DFT results

Task: estimate the DFT (PBE) result for tetragonal strontium tantalum oxynitride (SrTaO2N) (P4/mbm).
Answer: formation energy -2.34 eV atom⁻¹

Q: What does PBEsol+DMFT at 600 K with a fixed double counting give for cubic Ni3LiC (Pm-3m) (double counting: fixed, kelvin: 600)?
A: The proportion of states on the magnetic ions at the poorer edge of the DMFT band gap, defined as 0 if the gap is absent or set by a broad band is 0.0 %.